When an O atom (neighbours Zn at 1.92 Å (which has 4 O), Zn at 1.93 Å (4 O), Zn at 1.95 Å (4 O), Zn at 1.99 Å (4 O)) in amorphous In-Zn oxide (In:Zn = 2:1) (defect-free, quenched sample 3, 1 eV broadening, energy scale calibrated to ZnO's measured peak) is calculated with r2SCAN with half a core hole (remark: not checked against measurements; a learned potential made the glass), the peak cross-section of the O K-edge absorption (the only peak) is 1.48 Mb.

When an O atom (of a hydroxyl; neighbours Ga at 1.89 Å (which has 4 O), Ga at 1.92 Å (4 O); H at 0.972 Å; 0.97 Å from the defect) at interstitial H (charge +1; as a hydroxyl; nearest metals Ga at 2.4 Å, Ga at 2.5 Å, Ga at 2.9 Å, Ga at 3.1 Å and Zn at 3.3 Å) in gallium zinc oxide (amorphous, 5 Ga per 1 Zn) (1 eV broadening, energy scale calibrated to ZnO's measured peak) is calculated with r2SCAN with half a core hole (remark: not checked against measurements; a learned potential made the glass), the peak cross-section of the O K-edge absorption (1st of 2 peaks) is 2.20 Mb and the peak cross-section of the O K-edge absorption (2nd of 2 peaks) is 0.63 Mb.

We ran r2SCAN with a full core hole on an O atom (neighbours Zn at 1.90 Å (which has 3 O), Zn at 1.97 Å (4 O), Zn at 2.02 Å (4 O), Zn at 2.05 Å (4 O); 2.74 Å from the defect) at an O vacancy (charge +2; the missing O was bonded to 1 Ga and 3 Zn; nearest metals Zn at 2.3 Å, Zn at 2.5 Å, Zn at 2.6 Å, Ga at 2.8 Å and Zn at 3.2 Å) in amorphous oxide with a metal composition of In:Ga:Zn = 1:3:6 (1 eV broadening, energy scale calibrated to ZnO's measured peak) (remark: not checked against measurements; a learned potential made the glass; includes a lasting rearrangement of the glass) and found that its peak cross-section of the O K-edge absorption (1st of 2 peaks) is 1.06 Mb and its peak cross-section of the O K-edge absorption (2nd of 2 peaks) is 0.96 Mb.

When an O atom (neighbours Zn at 1.84 Å (which has 4 O), Zn at 1.85 Å (4 O), Zn at 1.94 Å (4 O)) in gallium zinc oxide (amorphous, 1 Ga per 1 Zn) (defect-free, quenched sample 1, 1 eV broadening, energy scale calibrated to ZnO's measured peak) is calculated with r2SCAN with a full core hole (remark: not checked against measurements; a learned potential made the glass), the peak cross-section of the O K-edge absorption (1st of 4 peaks) is 0.91 Mb, the peak cross-section of the O K-edge absorption (2nd of 4 peaks) is 0.84 Mb, the peak cross-section of the O K-edge absorption (3rd of 4 peaks) is 0.39 Mb and the peak cross-section of the O K-edge absorption (4th of 4 peaks) is 0.41 Mb.